DFT results

B3LYP-D4/C-PCM with 12 explicit outer waters predicts that aqueous [Rh(H2O)6]³⁺ (octahedral, singlet) has a Rh–water bond distance (avg.) of 2.051 Å, an avg. no. of H-bonds donated to outer H₂O of 12 and an average number of H-bonds accepted from outer-shell waters of 3.3.